DB_Si (back-bonded to 1 Ge + 1 O + 1 Si) in the near-interface region of SiO2/Si0.5Ge0.5(001) with Si0.5Ge0.5 strained in plane to Si, 0.7 Å into the Si0.5Ge0.5 from interface 2, total charge 0, reaction: Si-H + H′2 → Si-H′ + HH′ by HSE06 + transition-state theory with a kT/h prefactor (remark: one path at one site in one model; the reactants have a lower arrangement; this method missed its lab check) → log10 of the zero-point-corrected forward rate per second (at 125 °C) -6.2, log10 of the zero-point-corrected forward rate per second (at 400 °C) 1.9
three-coordinate Ge site (all three neighbors Si) close to the interface in SiO2-covered unstrained Si0.75Ge0.25(001), 0.5 Å into the Si0.75Ge0.25 from interface 2, total charge 0, reaction: Ge• + HCl → Ge-Cl + H by HSE06 + transition-state theory with a kT/h prefactor (remark: one path at one site in one model; the released atom ends up bonded, not free; not checked against measurements) → log10 of the zero-point-corrected forward rate per second (at 125 °C) 1.3, log10 of the zero-point-corrected forward rate per second (at 400 °C) 6.3, log10 of the zero-point-corrected reverse rate per second (at 125 °C) 2.0, log10 of the zero-point-corrected reverse rate per second (at 400 °C) 6.7
O vacancy near the SiO2/Al0.25Ga0.75N interface, polar faces of Al0.25Ga0.75N, 3.0 Å into the amorphous SiO2 from interface 1, the metal face, (0001), of Al0.25Ga0.75N against SiO2, total charge 0, reaction: Si-Si + H2O → Si-OH + H-Si by RPBE + transition-state theory with a kT/h prefactor (remark: one path at one site in one model; may include a change elsewhere in the stack; not checked against measurements) → log10 of the zero-point-corrected forward rate per second (at 125 °C) -23.8, log10 of the zero-point-corrected forward rate per second (at 400 °C) -8.6, log10 of the zero-point-corrected reverse rate per second (at 125 °C) -18.0, log10 of the zero-point-corrected reverse rate per second (at 400 °C) -5.1
near-interfacial oxygen vacancy in the SiO2/Si(001) system, 0.0 Å into the Si from interface 1, total charge 0, reaction: among the atoms of Si-Si + HCl, a step that breaks Si-Si and Cl-H and forms Si-H, Si-H and Si-Cl by r2SCAN+rVV10 + transition-state theory with a kT/h prefactor (remark: one path at one site in one model; a more direct path may be much lower; not checked against measurements) → log10 of the zero-point-corrected forward rate per second (at 125 °C) -0.2, log10 of the zero-point-corrected forward rate per second (at 400 °C) 5.4, log10 of the zero-point-corrected reverse rate per second (at 125 °C) 7.0, log10 of the zero-point-corrected reverse rate per second (at 400 °C) 9.6
an O vacancy near the interface of HfSiO4 on Si(001), 2.7 Å into the amorphous HfSiO4 from interface 1, the upper (001) face of Si against HfSiO4, total charge 0, reaction: the O vacancy + H2 → 2 H on its cations by HISS + transition-state theory with a kT/h prefactor (remark: one path at one site in one model; an end point may not be fully relaxed; more than one step, with one saddle converged; not checked against measurements) → log10 of the zero-point-corrected forward rate per second (at 125 °C) 4.1, log10 of the zero-point-corrected forward rate per second (at 400 °C) 8.0
As(Ga)3 dangling-bond defect near the GaAs(110)/HfO2 interface, 1.3 Å into the GaAs from interface 1, the upper (110) face of GaAs against HfO2, total charge +1, reaction: As-H + H in a bond of the channel → bare As + H2 by r2SCAN + transition-state theory with a kT/h prefactor (remark: one path at one site in one model; the bonds that change differ from those named; not checked against measurements) → log10 of the zero-point-corrected forward rate per second (at 125 °C) -6.8, log10 of the zero-point-corrected forward rate per second (at 400 °C) 1.5
Ga dangling-bond centre with two As and one O neighbours near the interface of Al2O3 and cation-terminated In0.5Ga0.5As(001), 0.5 Å into the In0.5Ga0.5As from interface 1, the upper cation-terminated (001) face of In0.5Ga0.5As against Al2O3, total charge 0, reaction: Ga-H → H in one of that atom's back bonds by HSE06 + transition-state theory with a kT/h prefactor (remark: one path at one site in one model; the bonds that change differ from those named; not checked against measurements) → log10 of the zero-point-corrected forward rate per second (at 125 °C) -4.0, log10 of the zero-point-corrected forward rate per second (at 400 °C) 3.1
host N atom near the interface of Si4O5N2 on Si(001), 0.6 Å into the Si from interface 1, total charge +1, reaction: H in a bond of the channel → H on the interface's N by HISS + transition-state theory with a kT/h prefactor (remark: one path at one site in one model; not checked against measurements) → log10 of the zero-point-corrected forward rate per second (at 125 °C) -6.2, log10 of the zero-point-corrected forward rate per second (at 400 °C) 1.8